When the gas-phase dissociative electron attachment e⁻ + CH2SiMe3 → CH3Si(CH2)CH3⁻ + CH3 (parent molecule: trimethylsilylmethyl radical) is calculated with r²SCAN-D4//ωB97X-D3(BJ) (remark: not checked against measurements), the thermochemical reaction threshold ΔE(0 K) is 2.29 eV.
When an H atom (of a hydroxyl; nearest O at 0.977 and 2.22 Å; its O has In at 2.23 Å (which has 5 O), In at 2.31 Å (6 O), In at 2.34 Å (3 O)) at interstitial H (charge -1; as a hydroxyl; nearest metals In at 2.5 Å, In at 2.5 Å, In at 2.6 Å, Zn at 2.9 Å and Ga at 3.1 Å) in amorphous InGaZnO4 is calculated with r2SCAN meta-GGA (remark: such values missed their lab check, which had only other elements; a learned potential made the glass; metals trap two of the electrons, and in HSE06 such forms are almost never as stable as charge +1; includes a lasting rearrangement of the glass), the ²H C_Q is 0.265 MHz and the EFG tensor asymmetry is 0.01.
When wurtzite AlN with 4.17% Mg and 2.08% Ta on the cation sublattice (fully relaxed, single Al$_{45}$Mg$_{2}$TaN$_{48}$ SQS, single domain) is calculated with r²SCAN+rVV10, the clamped-ion term e33^(0) is -0.44 C m⁻², the internal-strain part of the piezoelectric stress constant e33 is 2.05 C m⁻² and the clamped-ion component C33 of the elastic tensor is 459 GPa.
We ran rev-vdW-DF2 on the reaction H2* → 2 H* on Ru(0001) precovered with 1.3 dmbd per nm² (1.59 nm² cell, dmbd: 2,3-dimethylbutadiene) (remark: this method missed its lab check on clean surfaces' barriers) and found that its reaction barrier measured from the adsorbed reactant is 0.02 eV, its reverse activation energy relative to the separately adsorbed products is 0.75 eV and its transition-state level on the energy profile, with the gas-phase reactant as zero is -0.46 eV.
We ran rev-vdW-DF2//r²SCAN+rVV10 on atomic S adsorbed on a free monolayer of MoS$_{2}$ (coverage of 0.72 nm⁻²) (remark: not checked against measurements) and found that its adsorption energy, defined as E(adsorbate/surface) − E(surface) − E(free adsorbate) is -2.11 eV.
When wurtzite GaN with 33.3% Gd on the cation sublattice ((0001) layer biaxially strained by -1%, one Ga$_{32}$Gd$_{16}$N$_{48}$ quasirandom cell, no configurational averaging) is calculated with r²SCAN+rVV10, the mean Z*$_{⊥}$(Ga), perpendicular to c is 2.72 e, the mean Born dynamical charge of Ga along [0001] or [001] (c axis) is 2.80 e, the mean Z*$_{⊥}$(Gd), perpendicular to c is 3.23 e, the mean Born dynamical charge of Gd along [0001] or [001] (c axis) is 3.42 e, the mean Z*$_{⊥}$(N), perpendicular to c is -2.89 e and the mean Born dynamical charge of N along [0001] or [001] (c axis) is -3.01 e.
When 2,2,6,6-tetramethyl-3,5-heptanedione (enol) adsorbed on Si(100)-(2×1), with one H on each dimer atom (coverage 0.42 per nm², intact) is calculated with ωB97M-V//r²SCAN+rVV10 (remark: not checked against measurements; at best metastable, as a reacted form is lower in r2SCAN+rVV10), the adsorption energy, defined as E(adsorbate/surface) − E(surface) − E(free adsorbate) is -0.61 eV.
We ran r²SCAN with HSE06 band edges on interstitial Cr in C (Fd-3m) (remark: a lower state may be missing) and found that its maximum stable charge state, q$_{max}$ is 2 e.
When tetragonal (P42/nmc) HfO2 with Tb on 12.5% of the cation sites and compensating vacancies on 3.12% of the O sites (stress-free, one quasi-random Hf28Tb4O62 cell) is calculated with r²SCAN+rVV10 (remark: the tetragonal cell is distorted, and is tetragonal only on average), the mass density ρ is 10.254 g/cm^3.
When the gas-phase dissociative electron attachment e⁻ + Mo(CO)2(PMe3) → Mo(CO)2⁻ + PMe3 is calculated with ωB97M-V//ωB97X-D3(BJ) (remark: not checked against measurements), the thermochemical reaction threshold ΔE(0 K) is 1.20 eV.
We ran r²SCAN ΔSCF on r²SCAN+rVV10 geometries on an O atom (in CO2; bonded to C) of reacted CO2 (turned into C2H3O2 (with CH3 from the slab, on Si)) on amorphous SiO$_{2}$ with 4.1 Si-CH$_{3}$ groups/nm² (surface coverage 0.69 nm⁻²) (remark: not checked against measurements; one small patch, and a learned potential made the glass; other products may be lower) and found that its ΔE$_{B}$(O 1s) relative to C-bonded O in CO$_{2}$ gas is -4.49 eV, its O 1s initial-state shift vs. C-bound O in CO$_{2}$(g) is -2.63 eV and its final-state relaxation contribution to the O 1s chemical shift from oxygen bonded to carbon in the free CO$_{2}$ molecule is -1.86 eV.
When a neutral P atom on Ge's site in H-covered Ge(111) (1.25 nm² cell) is calculated with HSE06-D3(BJ)//r²SCAN+rVV10 (remark: r2SCAN+rVV10 missed its lab check), the segregation energy from the eighth atomic layer to the top atomic layer (negative if favourable) is -0.21 eV, the segregation energy from the eighth atomic layer to the second atomic layer (negative if favourable) is -0.08 eV, the segregation energy from the eighth atomic layer to the third atomic layer (negative if favourable) is -0.06 eV, the segregation energy from the eighth atomic layer to the fourth atomic layer (negative if favourable) is 0.00 eV and the segregation energy from the eighth atomic layer to the top atomic layer, with that site's H gone to the gas as ½ H2 (negative if favourable) is -0.96 eV.
When the point defect Li$_{\mathrm{Al}}$ in B2 AlRu is calculated with DFT (PBEsol) (remark: not checked against measurements), the change in defect formation energy at -1.5% volumetric strain under hydrostatic deformation is -37 meV, the change in defect formation energy at +1.5% volumetric strain under hydrostatic deformation is 30 meV, the formation energy relative to the unstrained crystal at -2% biaxial strain in the (001) plane is -81 meV, the formation energy relative to the unstrained crystal at +2% biaxial strain in the (001) plane is 10 meV, the ΔE^f (σ ∥ [100], ε = -1%) is -11 meV and the ΔE^f (σ ∥ [100], ε = +1%) is 5 meV.
When atomic F adsorbed on bare Pt(111) (coverage 0.94 per nm²) is calculated with r²SCAN+rVV10 (remark: the program warned about an electronic state), the net atoms-in-molecules (Bader) charge on the adsorbate is -0.57 e, the work function change upon adsorption is 0.40 eV and the adsorbate magnetic moment, Hirshfeld spin analysis, magnitude is 0.00 μB.
When gaseous 1,3-C4F6 (name: hexafluoro-1,3-butadiene) is calculated with r²SCAN-D4//ωB97X-D3(BJ) (remark: this method's mean absolute error is over its lab check's limit), the ionisation energy (vertical) is 9.49 eV and the EA_ad is 0.59 eV.
When the second transition state in the aqueous cleavage of the Si-O bond of SiF-O at a corner of the cube Si8O12, whose other corners bear H (a cluster model of SiO2) by water (3 further explicit waters, in pure water, associative path; at this point: H transfer) is calculated with B3LYP-D4/C-PCM, the length of the Si–O bond to the leaving group is 1.653 Å and the magnitude of the imaginary vibrational frequency is 460 cm⁻¹.